Simulation summary

Crystal & Space group & Case & Method & Result \\
\hline
LiO & P-6m2 & +1.5% shear strain between [0001] and [11-20] & HSE06+BSE & binding energy of the first direct exciton 2.580 eV \\
B2Al2PAs3 & Cm & - & r2SCAN+D3(BJ) & mh* (harmonic average over directions) 0.317 m_e \\
Ca2SeF2 & I4/mmm & - & r²SCAN & formation energy from the elements -3.42 eV per atom \\
SrPdSi3 & I4mm & - & PET-OMAD-S (machine-learned potential) & formation energy from the elements -0.61 eV per atom \\
MoVTe4 & P-6m2 & uniaxial [1-100] strain of -4.5%, laterally clamped & rVV10 & computed band gap Eg 0.00 eV \\
NbRh5 & Cmmm & (001) in-plane biaxial strain of +1.2% & HSE & average DOS within approximately ±0.2 eV of the Fermi level 0.507 states/eV per atom; elastic strain energy 5.673 meV atom⁻¹; mean in-plane stress (negative in compression) 5.328 GPa \\
BaPdTe & F-43m & - & r2SCAN-L & formation energy from the elements -1.11 eV per atom \\
CoSnF6 & R-3 & - & LDA & maximum local spin moment 2.657 Bohr magnetons \\